Computed values

## SnZrSe₄ (Imm2, orthorhombic)
a photodiode's simulation (drift-diffusion, with HSE06's gap and AMSET on r2SCAN's bands) results
photodiode cut-off frequency: 1.24 GHz
bandwidth × quantum efficiency: 1.24 GHz
saturation current density J_sat: 101.9 A/cm²
QE at 780 nm: 100 %

## Na2ZnSi2O6 (Fdd2)
a photodiode's simulation (drift-diffusion, with HSE06's gap and AMSET on r2SCAN's bands) results
photodiode cut-off frequency: 2.65 GHz
bandwidth × quantum efficiency: 2.65 GHz
saturation current density J_sat: 96.5 A/cm²
QE at 193 nm: 100 %

## Li3CuO3 (P42/mnm)
a photodiode's simulation (drift-diffusion, with HSE06's gap and AMSET on r2SCAN+U's bands) results
remark: for evenly absorbed light, since the calculation absorbs none
photodiode cut-off frequency: 0.10 GHz
saturation current density J_sat: 26.8 A/cm²

## Au₂BaGeS₄ (I222, orthorhombic)
a photodiode's simulation (drift-diffusion, with HSE06's gap and carriers and r2SCAN+rVV10's spectrum) results
remark: for evenly absorbed light, since the calculation absorbs none
photodiode cut-off frequency: 2.87 GHz
saturation current density J_sat: 538.7 A/cm²

## SrPtB₂O₆ (R3̄, rhombohedral)
a photodiode's simulation (drift-diffusion, with HSE06's gap and AMSET on r2SCAN's bands) results
photodiode cut-off frequency: 0.19 GHz
bandwidth × quantum efficiency: 0.19 GHz
saturation current density J_sat: 10.1 A/cm²
QE at 248 nm: 100 %

## barium nitridoborate (P2₁2₁2₁, orthorhombic), wavelength: 355, thickness: 2000, diameter: 50, bias: 3, gap: HSE06, bands: semilocal, hole mobility: 3
a photodiode's simulation (drift-diffusion from r2SCAN and HSE06, with an input set by hand) results
remark: with an input set by hand; for evenly absorbed light, since the calculation absorbs none
photodiode cut-off frequency: 0.30 GHz
saturation current density J_sat: 104.3 A/cm²

## distrontium cerium oxide (Pbam, orthorhombic)
a photodiode's simulation (drift-diffusion, with HSE06's gap and AMSET on r2SCAN's bands) results
photodiode cut-off frequency: 0.57 GHz
bandwidth × quantum efficiency: 0.56 GHz
saturation current density J_sat: 167.0 A/cm²
QE at 266 nm: 100 %

## BiAg₅O₄ (P2₁/c, monoclinic), wavelength: 248, thickness: 2000, diameter: 50, bias: 3, gap: HSE06, bands: semilocal
a photodiode's simulation (drift-diffusion, with HSE06's gap and AMSET on r2SCAN's bands) results
photodiode cut-off frequency: 0.19 GHz
QE at 248 nm: 100 %
bandwidth × quantum efficiency: 0.19 GHz
saturation current density J_sat: 12.4 A/cm²